Calculated properties

compound  symmetry  functional  volumetric mass density [g cm⁻³]  E_coh [eV atom⁻¹]  density of states at the Fermi level [per eV per atom]
Mn3AlO6  Pna21  r²SCAN  4.63  5.37  0.058